Calculated properties

Fe₂Ge, thin film exposing the (10-10) face, approximately 11 Å thick, with Co on the outermost Fe sites by DFT (r2SCAN) → work function 4.7 eV
BaScZn2 (space group P4/mmm), (110) surface, 7.5 Å film by EV93 → work function 2.5 eV